First-principles data

PBEsol ΔSCF on r²SCAN+rVV10 geometries predicts that a surface Co atom (bonded to 9 Co, and to Br of the adsorbate; level with the adsorbate-free surface's top heavy atom; one of 8 alike) beside reacted SiBr4 (split into BrSi (on Co) and 3 × Br (on Co)) on adsorbate-free Co(0001) (coverage 1.19 per nm²) (remark: its lab check passed, but had no case like this; its calibration, in a metal, may not carry over; other products may be lower; about the mean of a spin-split line) has a core-level Co 2p3/2 binding energy (from the Fermi level, calibrated to one measured line) of 778.16 eV. PBEsol ΔSCF on r²SCAN+rVV10 geometries gives a Co atom (bonded to 3 C and H, and to N of the surface) of intact adsorbed CoCp(CO)2 on bare TiN(100) (coverage 0.86 per nm²) (remark: its lab check passed, but had no case like this; partly dissociated, with a bond stretched by over 18%; its calibration, in a metal, may not carry over; less sure for a transition metal in a compound) a core-level Co 2p3/2 binding energy (from the Fermi level, calibrated to one measured line) of 779.29 eV. r²SCAN ΔSCF on r²SCAN+rVV10 geometries gives a Co atom (in C12H10Co2O6; bonded to 6 C and Co) of reacted dicobalt hexacarbonyl tert-butylacetylene (rearranged) on clean (1̄11)-oriented monoclinic ZrO₂ surface (coverage 0.75 per nm²) (remark: its lab check passed, but had no case like this; its calibration, in a metal, may not carry over; other products may be lower; less sure for a transition metal in a compound) a core-level Co 2p3/2 binding energy (from the vacuum level of the adsorbate-free surface, calibrated to one measured line) of 786.44 eV.